Calculated properties

compound	symmetry	system	functional	remark	result
MgN2Zn2	P-3m1	(10-11) facet, film thickness 5.1 Å	PET-OMat-S (machine-learned potential)	-	surface energy σ 0.86 J m⁻²
FeMoV2	P4/mmm	neutral vanadium vacancy defect (Va_V), cell size N_atoms = 32	GGA-PBEsol	-	DOS near EF (about ±0.4 eV) 0.832 states/eV per atom
Sb3SeZr5	P6_3/mcm	neutral zirconium vacancy defect (Vac_Zr) (5-fold site), cell size N_atoms = 36	GGA-PBEsol	-	DOS near EF (about ±0.4 eV) 0.599 states/eV per atom
Ag7Al	Fm-3m	neutral aluminum vacancy defect (Vac_Al), cell size N_atoms = 32	TM	-	DOS near EF (about ±0.4 eV) 0.276 states/eV per atom
TlSbTeO6	P312	-	GGA-PBEsol	without LO-TO splitting	highest Γ-point phonon frequency 645 1/cm
InIr	C2/m	(100) facet, film thickness 17.4 Å	DFT-LDA	doubtful: the cells may differ in a second way, such as a distortion that only some of them made, so their differences needn't come from the stated change	DOS near EF (about ±0.2 eV) 0.768 states/eV per atom
BaIn2S2Se2	Cccm	arsenic-on-sulfur substitution (As_S), 1 of 8 replaced	HSE03	doubtful	theoretical widest DOS gap near the Fermi level EF 1.271 eV
S3SeTaW	Cm	2D sheet, 1 ML	HSEsol	doubtful	E_vac − EF 6.09 eV